Ge2O≡Si• center near the interface of HfO2/SiO2 with Si0.75Ge0.25(001) coherently strained to Si, 0.4 Å into the Si0.75Ge0.25 from interface 4, the lower (001) face of Si0.75Ge0.25 against SiO2, total charge 0, reaction: Si-F + H2O → Si-OH + HF by HISS + transition-state theory with a kT/h prefactor (remark: one path at one site in one model; the molecule starts bonded to another atom; not checked against measurements) => log10 of the zero-point-corrected forward rate per second (at 125 °C) -18.6, log10 of the zero-point-corrected forward rate per second (at 400 °C) -5.5
•Si≡O3 defect near the interface of SiO2 on Si-strained Si0.75Ge0.25(110), 4.3 Å into the amorphous SiO2 from interface 2, total charge 0, reaction: Si• + H2O → Si-OH + H by HISS + transition-state theory with a kT/h prefactor (remark: one path at one site in one model; an end point may not be fully relaxed; not checked against measurements) => log10 of the zero-point-corrected forward rate per second (at 125 °C) 8.8, log10 of the zero-point-corrected forward rate per second (at 400 °C) 10.7, log10 of the zero-point-corrected reverse rate per second (at 125 °C) -3.5, log10 of the zero-point-corrected reverse rate per second (at 400 °C) 3.4
a Ge dangling bond (backed by three Ge) near the interface of GeO2 on Ge(001), 0.9 Å into the Ge from interface 1, total charge 0, reaction: Ge• + H2 → Ge-H + H by LC-ωPBE + transition-state theory with a kT/h prefactor (remark: one path at one site in one model; not checked against measurements) => log10 of the zero-point-corrected forward rate per second (at 125 °C) -1.6, log10 of the zero-point-corrected forward rate per second (at 400 °C) 4.5
V_O near the Si4O5N2/Si(001) interface, 0.3 Å into the amorphous Si4O5N2 from interface 1, total charge 0, reaction: Si-Si + HCl → Si-Cl + H-Si by r²SCAN+rVV10 + transition-state theory with a kT/h prefactor (remark: one path at one site in one model; not checked against measurements) => log10 of the zero-point-corrected forward rate per second (at 125 °C) -6.2, log10 of the zero-point-corrected forward rate per second (at 400 °C) 1.8, log10 of the zero-point-corrected reverse rate per second (at 125 °C) -5.0, log10 of the zero-point-corrected reverse rate per second (at 400 °C) 2.6
carbon dangling bond (C on a top-layer Si site, with three C neighbors) near the interface between SiO2 and the polar faces of 4H-SiC (model 4), 0.9 Å into the 4H-SiC from interface 1, the Si face, (0001), of 4H-SiC against SiO2, total charge 0, reaction: C-H + H2O → C-OH + H2 by HSE06 + transition-state theory with a kT/h prefactor (remark: one path at one site in one model; not checked against measurements) => log10 of the zero-point-corrected forward rate per second (at 125 °C) -45.9, log10 of the zero-point-corrected forward rate per second (at 400 °C) -21.6
Si dangling bond with two Si and one O back bonds near the Si(001)/SiO2 interface, 1.2 Å into the Si from interface 1, total charge 0, reaction: Si• + H2 → Si-H + H by HISS + transition-state theory with a kT/h prefactor (remark: one path at one site in one model; the released atom ends up bonded, not free; the same calculation in HSE06 missed its lab check) => log10 of the zero-point-corrected forward rate per second (at 125 °C) 3.3, log10 of the zero-point-corrected forward rate per second (at 400 °C) 7.4, log10 of the zero-point-corrected reverse rate per second (at 125 °C) -2.5, log10 of the zero-point-corrected reverse rate per second (at 400 °C) 4.0
V_O near the SiO2/Si0.5Ge0.5(001) interface, Si0.5Ge0.5 strained to Si, 0.9 Å into the Si0.5Ge0.5 from interface 1, total charge +1, reaction: Si-H-Si → Si-Si + H on a nearby anion by r²SCAN + transition-state theory with a kT/h prefactor (remark: one path at one site in one model; not checked against measurements) => log10 of the zero-point-corrected forward rate per second (at 125 °C) -9.6, log10 of the zero-point-corrected forward rate per second (at 400 °C) -0.2, log10 of the zero-point-corrected reverse rate per second (at 125 °C) 3.7, log10 of the zero-point-corrected reverse rate per second (at 400 °C) 7.7
near-interface Si dangling bond backed by three N, Si3N4 on the polar faces of Al0.25Ga0.75N, 5.1 Å into the amorphous Si3N4 from interface 2, the N face, (000-1), of Al0.25Ga0.75N against Si3N4, total charge 0, reaction: Si-H + HF → Si-F + H2 by r²SCAN+rVV10 + transition-state theory with a kT/h prefactor (remark: one path at one site in one model; not checked against measurements) => log10 of the zero-point-corrected forward rate per second (at 125 °C) -6.7, log10 of the zero-point-corrected forward rate per second (at 400 °C) 1.5, log10 of the zero-point-corrected reverse rate per second (at 125 °C) 5.4, log10 of the zero-point-corrected reverse rate per second (at 400 °C) 8.7
an O vacancy near the interface of amorphous Al2O3 on amorphous In3GaZn2O8, 0.4 Å into the amorphous Al2O3 from interface 1, total charge +1, reaction: H in the O vacancy → the vacancy + H on a nearby anion by HSE06 + transition-state theory with a kT/h prefactor (remark: one path at one site in one model; not checked against measurements) => log10 of the zero-point-corrected forward rate per second (at 125 °C) -12.8, log10 of the zero-point-corrected forward rate per second (at 400 °C) -2.1, log10 of the zero-point-corrected reverse rate per second (at 125 °C) 1.1, log10 of the zero-point-corrected reverse rate per second (at 400 °C) 6.2
vacant O site near the boundary between non-crystalline HfO2 and non-crystalline InGaZn4O7, 0.8 Å into the amorphous HfO2 from interface 2, total charge +2, reaction: H in the O vacancy + H on a nearby anion → the vacancy + H2 by HSE06 + transition-state theory with a kT/h prefactor (remark: one path at one site in one model; the reactants have a lower arrangement; not checked against measurements) => log10 of the zero-point-corrected forward rate per second (at 125 °C) 10.9, log10 of the zero-point-corrected forward rate per second (at 400 °C) 12.0
intact In–O bond close to the interface between amorphous SiO2 and the amorphous InGaZnO4 beneath it (model 2), 0.4 Å into the amorphous SiO2 from interface 1, total charge 0, reaction: In-O + H2O → In-OH + H-O by RPBE + transition-state theory with a kT/h prefactor (remark: one path at one site in one model; the bonds that change differ from those named; an end point may not be fully relaxed; the start differs between HSE06 and r2SCAN; not checked against measurements) => log10 of the zero-point-corrected forward rate per second (at 125 °C) -3.4, log10 of the zero-point-corrected forward rate per second (at 400 °C) 3.5
near-interface Si dangling bond backed by three N, Si3N4 on the polar faces of GaN, 1.0 Å into the amorphous Si3N4 from interface 2, the N face, (000-1), of GaN against Si3N4, total charge 0, reaction: Si-H + NH3 → Si-NH2 + H2 by HISS + transition-state theory with a kT/h prefactor (remark: one path at one site in one model; not checked against measurements) => log10 of the zero-point-corrected forward rate per second (at 125 °C) -13.8, log10 of the zero-point-corrected forward rate per second (at 400 °C) -2.6, log10 of the zero-point-corrected reverse rate per second (at 125 °C) -3.4, log10 of the zero-point-corrected reverse rate per second (at 400 °C) 3.5
Si dangling bond back-bonded to two Si atoms and one O atom near the interface of the HfO2/nitrided SiO2/Si(001) stack, 0.4 Å into the Si from interface 4, the lower (001) face of Si against SiO2, total charge 0, reaction: Si• + H2 → Si-H + H by HSE06 + transition-state theory with a kT/h prefactor (remark: one path at one site in one model; the released atom ends up bonded, not free; more than one step, with one saddle converged; this method missed its lab check) => log10 of the zero-point-corrected forward rate per second (at 125 °C) 2.0, log10 of the zero-point-corrected forward rate per second (at 400 °C) 6.7
O vacancy near the a-HfO2/monolayer-WSe2 interface, 3.2 Å into the amorphous HfO2 from interface 1, total charge +1, reaction: H in the O vacancy → the vacancy + H on a nearby anion by HISS + transition-state theory with a kT/h prefactor (remark: one path at one site in one model; not checked against measurements) => log10 of the zero-point-corrected forward rate per second (at 125 °C) -15.5, log10 of the zero-point-corrected forward rate per second (at 400 °C) -3.7, log10 of the zero-point-corrected reverse rate per second (at 125 °C) 10.9, log10 of the zero-point-corrected reverse rate per second (at 400 °C) 11.9
vacant O site near the boundary between non-crystalline Al2O3 and non-crystalline InGaZnO4, 1.5 Å into the amorphous InGaZnO4 from interface 1, total charge +2, reaction: H in the O vacancy + H on a nearby anion → the vacancy + H2 by HSE06 + transition-state theory with a kT/h prefactor (remark: one path at one site in one model; not checked against measurements) => log10 of the zero-point-corrected forward rate per second (at 125 °C) -3.5, log10 of the zero-point-corrected forward rate per second (at 400 °C) 3.4
vacant O site near the boundary between non-crystalline Al2O3 and non-crystalline InGaZn4O7, 6.4 Å into the amorphous InGaZn4O7 from interface 1, total charge +1, reaction: H in the O vacancy → the vacancy + H on a nearby anion by r²SCAN + transition-state theory with a kT/h prefactor (remark: one path at one site in one model; not checked against measurements) => log10 of the zero-point-corrected forward rate per second (at 125 °C) 1.4, log10 of the zero-point-corrected forward rate per second (at 400 °C) 6.3
oxygen vacancy near the interface of (0001)-oriented GaN with Al2O3, 4.8 Å into the amorphous Al2O3 from interface 1, the Ga face, (0001), of GaN against Al2O3, total charge 0, reaction: the O vacancy + H2 → 2 H on its cations by HISS + transition-state theory with a kT/h prefactor (remark: one path at one site in one model; not checked against measurements) => log10 of the zero-point-corrected forward rate per second (at 125 °C) -0.3, log10 of the zero-point-corrected forward rate per second (at 400 °C) 5.3, log10 of the zero-point-corrected reverse rate per second (at 125 °C) -16.4, log10 of the zero-point-corrected reverse rate per second (at 400 °C) -4.2
an O vacancy near the interface of amorphous Al2O3 on amorphous InGa3Zn2O8, 1.2 Å into the amorphous Al2O3 from interface 1, total charge +1, reaction: H in the O vacancy → the vacancy + H on a nearby anion by r²SCAN + transition-state theory with a kT/h prefactor (remark: one path at one site in one model; not checked against measurements) => log10 of the zero-point-corrected forward rate per second (at 125 °C) -2.8, log10 of the zero-point-corrected forward rate per second (at 400 °C) 3.8, log10 of the zero-point-corrected reverse rate per second (at 125 °C) 1.8, log10 of the zero-point-corrected reverse rate per second (at 400 °C) 6.6
an O vacancy near the interface of amorphous HfO2 on amorphous In3GaZn2O8, 0.5 Å into the amorphous In3GaZn2O8 from interface 1, total charge 0, reaction: the O vacancy + H2 → 2 H on its cations by HISS + transition-state theory with a kT/h prefactor (remark: one path at one site in one model; not checked against measurements) => log10 of the zero-point-corrected forward rate per second (at 125 °C) 1.3, log10 of the zero-point-corrected forward rate per second (at 400 °C) 6.3, log10 of the zero-point-corrected reverse rate per second (at 125 °C) -1.5, log10 of the zero-point-corrected reverse rate per second (at 400 °C) 4.6
AsGaIn≡As• defect near the interface of Al2O3 on As-ended In0.5Ga0.5As(001), 1.3 Å into the In0.5Ga0.5As from interface 1, the upper As-terminated (001) face of In0.5Ga0.5As against Al2O3, total charge 0, reaction: As-H + H2O → As-OH + H2 by r²SCAN + transition-state theory with a kT/h prefactor (remark: one path at one site in one model; an end point may not be fully relaxed; more than one step, with one saddle converged; not checked against measurements) => log10 of the zero-point-corrected forward rate per second (at 125 °C) -5.3, log10 of the zero-point-corrected forward rate per second (at 400 °C) 2.4
O vacancy close to the o-Hf0.5Zr0.5O2(100)/a-SiO2 heterointerface, 0.3 Å into the orthorhombic Hf0.5Zr0.5O2 from interface 1, total charge 0, reaction: the O vacancy + H2 → 2 H on its cations by r²SCAN+rVV10 + transition-state theory with a kT/h prefactor (remark: one path at one site in one model; the bonds that change differ from those named; the reactants have a lower arrangement; not checked against measurements) => log10 of the zero-point-corrected forward rate per second (at 125 °C) 2.1, log10 of the zero-point-corrected forward rate per second (at 400 °C) 6.8
host O atom near the interface of a-HfO2 on a-InGaZnO4, 2.7 Å into the amorphous InGaZnO4 from interface 1, total charge +1, reaction: O-H → H on another O, sought towards the channel's middle by r²SCAN + transition-state theory with a kT/h prefactor (remark: one path at one site in one model; may include a change elsewhere in the stack; not checked against measurements) => log10 of the zero-point-corrected forward rate per second (at 125 °C) 4.5, log10 of the zero-point-corrected forward rate per second (at 400 °C) 8.2, log10 of the zero-point-corrected reverse rate per second (at 125 °C) 10.3, log10 of the zero-point-corrected reverse rate per second (at 400 °C) 11.6
Si dangling bond back-bonded to three Si atoms near the Si2N2O/Si(001) interface, 1.0 Å into the Si from interface 2, total charge 0, reaction: Si-H + H′2 → Si-H′ + HH′ by r²SCAN + transition-state theory with a kT/h prefactor (remark: one path at one site in one model; the same calculation in HSE06 missed its lab check) => log10 of the zero-point-corrected forward rate per second (at 125 °C) -10.4, log10 of the zero-point-corrected forward rate per second (at 400 °C) -0.7, log10 of the zero-point-corrected reverse rate per second (at 125 °C) -10.4, log10 of the zero-point-corrected reverse rate per second (at 400 °C) -0.6
O vacancy near the interface of a-Al2O3 on In2O3(001) in the bixbyite (Ia-3) structure, 0.0 Å into the bixbyite In2O3 from interface 1, total charge 0, reaction: the O vacancy + H2 → 2 H on its cations by r²SCAN + transition-state theory with a kT/h prefactor (remark: one path at one site in one model; not checked against measurements) => log10 of the zero-point-corrected forward rate per second (at 125 °C) 3.6, log10 of the zero-point-corrected forward rate per second (at 400 °C) 7.6, log10 of the zero-point-corrected reverse rate per second (at 125 °C) 2.0, log10 of the zero-point-corrected reverse rate per second (at 400 °C) 6.7